adsorbed O3 on the hydroxylated (001) surface of monoclinic HfO2, with 7.6 bridging OH groups per nm², coverage 0.95 per nm², intact
functional: r2SCAN+rVV10
d_min(O_ads-Hf_surf): 2.33 Å
smallest H-acceptor separation among surface-donated O-H···O hydrogen bonds: 2.16 Å
largest adsorption-induced change in O-O bond length: 0.086 Å